Calculated properties

| Compound | Case | Functional | Remark | Result |
|---|---|---|---|---|
| α-cristobalite SiO2(101) with 4.9 single silanols per nm², then modified (added HCl: 0.6 per nm²) | recoil ejection of Cl from the surface, Cl bonded to 1 surface Si atom and 1.59 Å lower than the highest atom, initial velocity along the outward normal, 1.63 nm² supercell, T = 0 K | RPBE on r2SCAN geometries | not checked against measurements | frozen-geometry removal energy E_rem of neutral Cl 4.67 eV |
| hydrogen-terminated silicon (100)-(2×1) with singly capped dimer atoms, modified by adding 5.1 × 10¹⁴ cm⁻² of HCl | recoil ejection of SiCl3 from the surface, 1.18 nm² cell, 0 K, initial velocity along the outward normal given to the whole SiCl3 unit, which is anchored by 1 Si-Si bond and whose Si sits 1.07 Å below the top atom | HSE06 on r2SCAN geometries | the same calculation in r2SCAN missed its lab check on differences between elements' cohesive energies | energy cost of removing a neutral SiCl3 group with both fragment and surface held rigid 2.85 eV |